Simulation summary

SiHI2 adsorbed on Ru/Si-terminated CsCl-type RuSi(110) precovered with 6.2 CO per nm², simulation cell of 0.97 nm² in the surface plane; rev-vdW-DF2 (remark: this method missed its lab check on clean surfaces); formation energy (against HI(g), SiH4(g) and H2(g)) -2.69 eV; change in adsorption energy from the clean surface (positive if weaker) 0.81 eV
adsorbed carbon atom on a molybdenum (110) surface already bearing 2.3 acetylacetonate groups per square nanometer, 1.75 nm² cell, acac: acetylacetonate; r²SCAN+rVV10//rev-vdW-DF2 (remark: the same calculation in rev-vdW-DF2 missed its lab check on clean surfaces; the layer has a lower arrangement that the search missed); formation energy (against CH4(g) and H2(g)) 0.75 eV
HCO on Si-terminated Mo5Si3(110); RPBE//rev-vdW-DF2 (remark: the same calculation in rev-vdW-DF2 missed its lab check); formation energy (against CH4(g), H2O(g) and H2(g)) 1.98 eV
interstitial hydrogen near the interface of SiO2 on (001) Si under a biaxial compression of 1.5%, 1.4 Å into the amorphous SiO2 from interface 1, bonded to 1 Si at charge +1, bonded to 1 O at charge -1, Fermi level at the VBM of Si, against H2 molecules; HSE06 (remark: one site in one model; not checked against measurements); formation energy (charge +1) -0.61 eV
Al(acac) adsorbed on Al-terminated Ni2Al3(10-11), acac: acetylacetonate; RPBE//rev-vdW-DF2 (remark: the same calculation in rev-vdW-DF2 missed its lab check); formation energy (against Al(s), CH4(g), H2O(g) and H2(g)) 4.69 eV
interstitial O atom in the vicinity of the a-SiO2/a-InGaZnO4 interface, 1.2 Å into the amorphous InGaZnO4 from interface 1, bonded to 1 In + 1 O at charge +2, bonded to 2 Ga + 1 In at charge -2, Fermi level at the VBM of amorphous InGaZnO4, against O2 molecules; HISS (remark: one site in one model; includes a wider rearrangement of the stack; not converged with the cell's size; not checked against measurements); formation energy (charge +2) -1.87 eV
Al(CH3)/RhAl(110) adsorption system (Al/Rh-terminated, 9.9 Al/nm² preadsorbed), simulation cell of 1.01 nm² in the surface plane; r²SCAN+rVV10//rev-vdW-DF2 (remark: the same calculation in rev-vdW-DF2 missed its lab check on clean surfaces); formation energy (against Al(s), CH4(g) and H2(g)) -0.50 eV; change in adsorption energy from the clean surface (positive if weaker) 0.51 eV
adsorbed CH2C(O)CC(CH)O on Ir(211) with preadsorbed O at 3.7 atoms/nm², simulation cell of 1.09 nm² in the surface plane; RPBE//rev-vdW-DF2 (remark: the same calculation in rev-vdW-DF2 missed its lab check on clean surfaces); formation energy (against CH4(g), H2O(g) and H2(g)) 9.17 eV; change in adsorption energy from the clean surface (positive if weaker) 1.69 eV
interstitial H in amorphous In-Sn-Zn oxide (In:Sn:Zn = 4:1:1), mean over sites, Fermi level at the conduction band minimum, against ½H2; DD-PBE0 (remark: a learned potential made the glass; not checked against measurements; some of its traps are shallow in r2SCAN, and may ionise in a larger cell); formation energy (charge -1) 0.68 eV
interstitial O near the interface of amorphous Hf0.5Zr0.5O2 on amorphous SiO2, 4.0 Å into the amorphous Hf0.5Zr0.5O2 from interface 1, bonded to 3 Hf + 1 O at charge +2, bonded to 1 Hf + 1 Si at charge -2, Fermi level at the VBM of amorphous Hf0.5Zr0.5O2, against O2 molecules; HISS (remark: one site in one model; includes a wider rearrangement of the stack; the defect moves or rebonds away from this site; not converged with the cell's size; not checked against measurements); formation energy (charge +2) -0.54 eV; formation energy (charge +1) 0.55 eV
adsorbed CH3CHI on Ru(0001) with preadsorbed O at 9.8 atoms/nm², simulation cell of 1.02 nm² in the surface plane; optB88-vdW//rev-vdW-DF2 (remark: the same calculation in rev-vdW-DF2 missed its lab check on clean surfaces); formation energy (against CH4(g), HI(g) and H2(g)) 0.75 eV; change in adsorption energy from the clean surface (positive if weaker) -1.25 eV
CCHCC adsorbate on the Al/Ru-terminated RuAl(110) facet; optB88-vdW//rev-vdW-DF2 (remark: the same calculation in rev-vdW-DF2 missed its lab check); formation energy (against CH4(g) and H2(g)) 5.39 eV
adsorbed H atom on the Si-terminated Mo3Si(110) surface precovered with 3.7 PF3/nm², simulation cell of 1.35 nm² in the surface plane; optB88-vdW//rev-vdW-DF2 (remark: the same calculation in rev-vdW-DF2 missed its lab check on clean surfaces); formation energy (against H2(g)) -0.17 eV; change in adsorption energy from the clean surface (positive if weaker) -0.14 eV
atomic H adsorbed on Ni-terminated δ-Ni2Si(100) (axes b < a < c) precovered with 13.4 Si per nm², 1.05 nm² cell; RPBE//rev-vdW-DF2 (remark: the same calculation in rev-vdW-DF2 missed its lab check on clean surfaces; the surface itself rearranges); formation energy (against H2(g)) -0.63 eV; change in adsorption energy from the clean surface (positive if weaker) -0.45 eV
interstitial Si near the interface of HfO2/SiO2 on Si(001), 1.7 Å into the amorphous SiO2 from interface 2, the first interface of SiO2 with HfO2, bonded to 2 O at charge +2, bonded to 3 O + 1 Si at charge 0, Fermi level at the VBM of Si, against Si; HSE06 (remark: one site in one model; includes a wider rearrangement of the stack; not converged with the cell's size; not checked against measurements); formation energy (charge +2) 0.05 eV; formation energy (charge +1) 1.27 eV
Al(iPr-amd)(CH3) adsorbed on Al/Cu-terminated θ-CuAl2(101), iPr-amd: N,N'-diisopropylacetamidinate; optB88-vdW//rev-vdW-DF2 (remark: the same calculation in rev-vdW-DF2 missed its lab check); formation energy (against Al(s), CH4(g), NH3(g) and H2(g)) 4.57 eV
fluorine interstitial (F_i) in a-In-Ga-Zn-O with In:Ga:Zn = 2:1:1, mean over 3 sites with 2 In around the defect's anion, Fermi level at the conduction band minimum, against ½F2; HSE06 (remark: a learned potential made the glass; not checked against measurements); formation energy (charge -1) -3.12 eV
MoP adsorbed on the Mo/N-terminated (001) surface of β-Mo2N; rev-vdW-DF2 (remark: this method missed its lab check); formation energy (against Mo(s), PH3(g) and H2(g)) -0.53 eV
interstitial O atom in the vicinity of the a-HfO2/a-InGaZnO4 interface, 0.0 Å into the amorphous HfO2 from interface 1, bonded to 2 O at charge +2, bonded to 1 Ga + 1 Hf + 1 Zn at charge -2, Fermi level at the VBM of amorphous InGaZnO4, against O2 molecules; HISS (remark: one site in one model; its depth differs with its charge; not checked against measurements); formation energy (charge +2) -2.48 eV
adsorbed CH3CH(CH3)NC(CH2)NCH(CH3)CH3 on the Al/Cu-terminated (001) facet of the η2 phase of CuAl (lattice parameters a > c > b); RPBE//rev-vdW-DF2 (remark: the same calculation in rev-vdW-DF2 missed its lab check); formation energy (against CH4(g), NH3(g) and H2(g)) 8.40 eV
interstitial H atom in the vicinity of the a-La2O3/a-HfO2 interface, on the a-HfO2 side, 5.2 Å from interface 1, bonds: 1 O at charge +1, 3 Hf at charge -1, Fermi level at the valence band maximum of a-La2O3, chemical potential from H2 molecules; HSE06 (remark: one site in one model; not checked against measurements); formation energy (charge +1) -2.21 eV; formation energy (charge -1) 3.76 eV
O on N's site near the interface of Al2O3 on GaN(0001), 1.1 Å into the GaN from interface 2, the N face, (000-1), of GaN against Al2O3, at a site bonded to 1 Al + 3 Ga, Fermi level at the VBM of GaN, against O2 molecules and N2 molecules; r²SCAN (remark: one site in one model; not checked against measurements); formation energy (charge +1) -4.16 eV
missing oxygen atom in amorphous In-Ge oxide with an In-to-Ge atomic ratio of 5:1, mean over sites, Fermi level at the conduction band minimum, against ½O2; HSE06 (relaxed in HSE06) (remark: a learned potential made the glass; not checked against measurements); formation energy (charge +2) 2.34 eV
Ge-site vacancy close to the SiO2/Si0.25Ge0.75(001) interface with relaxed Si0.25Ge0.75, 2.1 Å inside the Si0.25Ge0.75 at interface 2, a site bonded to 2 Ge and 2 Si, Fermi level at Si0.25Ge0.75 VBM, with Ge as reservoir; HSE06 (remark: one site in one model; not converged with the cell's size; not checked against measurements); formation energy (charge +1) 3.04 eV; formation energy (charge 0) 2.77 eV
CHC(C)N adsorbate on the Co/Si-terminated CoSi2(110) facet; optB88-vdW//rev-vdW-DF2 (remark: the same calculation in rev-vdW-DF2 missed its lab check); formation energy (against CH4(g), NH3(g) and H2(g)) 3.93 eV
C_Si near the 4H-SiC(1-100)/SiO2 interface, 0.3 Å into the 4H-SiC from interface 2, at a site bonded to 3 C + 1 O, Fermi level at the VBM of 4H-SiC, against graphite and Si; HSE06 (remark: one site in one model; includes a wider rearrangement of the stack; not checked against measurements); formation energy (charge +2) 4.07 eV
CH2CH2I adsorbed on Rh(111) precovered with 3.0 CH2CHCH2 per nm², 1.01 nm² cell; r²SCAN+rVV10//rev-vdW-DF2 (remark: the same calculation in rev-vdW-DF2 missed its lab check on clean surfaces; the layer rearranges into a higher form than its reference, and a lower one may exist; an adsorbed state may be short-lived; the slab's lower magnetic state isn't used); formation energy (against CH4(g), HI(g) and H2(g)) 1.00 eV
oxygen interstitial (O_i) in a-In-Ga-Zn-O with In:Ga:Zn = 2:1:3, at a site where it rests at charge 0 as a peroxide ion, with O bonded to Ga at 1.91 Å, In at 2.38 Å, and O bonded to Zn at 2.01 Å, Zn at 2.02 Å, Zn at 2.15 Å, Fermi level at the conduction band minimum, against ½O2; r²SCAN (remark: a learned potential made the glass; not checked against measurements, and a related check on crystals missed; one site in one model; includes a lasting rearrangement of the glass); formation energy (charge -2) -0.57 eV
interstitial O near the interface of Al2O3 on As-terminated In0.5Ga0.5As(001), 5.2 Å into the amorphous Al2O3 from interface 2, the lower As-terminated (001) face of In0.5Ga0.5As against Al2O3, bonded to 3 Al at charge -2, Fermi level at the VBM of In0.5Ga0.5As, against O2 molecules; HSE06 (remark: one site in one model; not checked against measurements); formation energy (charge -2) -2.60 eV
Hf on Si's site near the interface of Hf0.5Zr0.5O2/SiO2 on Si(001), 0.1 Å into the amorphous Hf0.5Zr0.5O2 from interface 2, the first interface of SiO2 with Hf0.5Zr0.5O2, at a site bonded to 4 O, Fermi level at the VBM of Si, against hcp Hf and Si; HISS (remark: one site in one model; not converged with the cell's size; a hybrid's energy for a metal is a doubtful reference; not checked against measurements); formation energy (charge 0) -1.86 eV; formation energy (charge -1) 0.72 eV
BH adsorbed on Pt(111); RPBE//rev-vdW-DF2 (remark: the same calculation in rev-vdW-DF2 missed its lab check); formation energy (against BH3(g) and H2(g)) -2.02 eV
near-interfacial germanium vacancy in a SiO2/Si0.75Ge0.25 heterostructure ((110) orientation, Si0.75Ge0.25 strained to match Si), 2.8 Å into the Si0.75Ge0.25 from interface 1, at a site bonded to 4 Si, Fermi level at the VBM of Si0.75Ge0.25, against Ge; HISS (remark: one site in one model; the defect moves or rebonds away from this site; its rebonding leaves an atom further out short of a bond; not converged with the cell's size; not checked against measurements); formation energy (charge -3) 7.37 eV